compound & symmetry & system & method & remark & result \\
\hline
(010)-oriented TiZrN surface & No. 65 & slab thickness = 15.4 Å & DFT (PBE) & - & workfunction 3.31 eV \\
NiPtV & No. 44 & Li substituting for Ni, x_Li = 11.1% & DFT (LDA) & - & density of electronic states g(E) within roughly 0.4 eV on either side of the Fermi level 0.839 states/eV per atom \\
ordered W₀.₅Mo₀.₅Se₂ & No. 8 & - & r2SCAN+D3(BJ) & - & lattice constant a 13.15 Å; b lattice parameter 3.304 Å; unit-cell edge length c 5.724 Å; crystallographic density D_x 8.036 g/cm^3; average nearest-neighbor distance ⟨d_NN⟩ 2.526 Å; conventional unit cell angle β 98.34 degrees \\
SnSSe & No. 8 & As substituting for Se (site 3 of 3), x_As = 12.5% & SCAN & doubtful & net spin magnetization integrated over the cell 0.333 Bohr magnetons; largest atomic spin magnetic moment 0.085 Bohr magnetons \\